First-principles data

CuAu-I Ga0.5Al0.5As, point defect Ag_Ga, alloy with ordered site occupancies | DFT (r2SCAN) | nearest-neighbor Ag-As distance (charge state 0): 2.53 Å | displacement of Ag from the lattice site in charge state 0: 0.02 Å | nearest-neighbor Ag-As distance (charge state -1): 2.54 Å | displacement of Ag from the lattice site in charge state -1: 0.01 Å | nearest-neighbor Ag-As distance (charge state -2): 2.53 Å | displacement of Ag from the lattice site in charge state -2: 0.02 Å